{"formula": "HgMgSe2", "sg": "R3m, No. 160", "case": "P = 4.5 GPa", "xc": "GLLB-SC", "average electron effective mass [m0]": 0.09}
{"formula": "NbScPb2O6", "sg": "Amm2, No. 38", "case": "+1% uniaxial strain parallel to [100]", "xc": "DFT-PBEsol", "remark": "doubtful", "average electron effective mass [m0]": 0.96}
{"formula": "In3Ga2N5", "sg": "R3m", "xc": "r2SCAN+SOC", "remark": "doubtful: the gap is so narrow that the bands may be inverted", "average electron effective mass [m0]": 0.04}
{"formula": "brookite TiO2", "sg": "Pbca, No. 61", "case": "under biaxial strain of +0.8% in the (010) plane", "observed": "unstrained TiO2 (anatase, I41/amd): electron mass = 1 m_e (single crystal)", "xc": "GFN1-xTB (tight binding)", "remark": "doubtful", "average electron effective mass [m0]": 2.85}
{"formula": "HfSiC2", "sg": "P3m1, No. 156", "case": "under biaxial strain of -0.5% in the (11-20) plane", "xc": "PBE+SOC", "average electron effective mass [m0]": 0.55}
{"formula": "Al2GaPAs2", "sg": "Cm, No. 8", "xc": "DFT-PBEsol", "remark": "doubtful", "average electron effective mass [m0]": 0.33}
{"formula": "ZnCdLi2P2", "sg": "R3m, No. 160", "case": "-4.5% strain along [1-100], no Poisson relaxation", "xc": "PBE+D3", "average electron effective mass [m0]": 0.11}
{"formula": "YGa2B3N6", "sg": "P3m1, No. 156", "xc": "DFT-PBE", "average electron effective mass [m0]": 1.89}
{"formula": "Bi2Sb2Se3STe2", "sg": "R3m", "xc": "DFT (LDA)", "average electron effective mass [m0]": 0.13}
{"formula": "Zn4MgO5", "sg": "R3m, No. 160", "xc": "PBEsol+D3(BJ)", "average electron effective mass [m0]": 0.17}
{"formula": "Li2GeMoO6", "sg": "R-3, No. 148", "xc": "optB88-vdW", "remark": "doubtful", "average electron effective mass [m0]": 1.27}
{"formula": "Al6P3As2Sb", "sg": "P3m1, No. 156", "xc": "DFT-PBE", "remark": "doubtful", "average electron effective mass [m0]": 0.23}
{"formula": "elpasolite-type InAgCs2F6", "case": "+3% strain along [001], no Poisson relaxation", "xc": "DFT-PBEsol", "average electron effective mass [m0]": 0.43}
{"formula": "Mo3WTe8", "sg": "Imm2, No. 44", "case": "[001]–[010] shear strain: +3%", "xc": "rev-vdW-DF2", "remark": "doubtful: the k-points may have missed a band edge, or a crossing of bands", "average electron effective mass [m0]": 0.48}
{"formula": "LuGaO3", "sg": "R-3, No. 148", "xc": "DFT-PBEsol", "average electron effective mass [m0]": 0.32}
{"formula": "SnZrTi2O8", "sg": "I-4, No. 82", "case": "+1.2% uniaxial strain parallel to [001]", "xc": "DFT-PBEsol", "average electron effective mass [m0]": 1.19}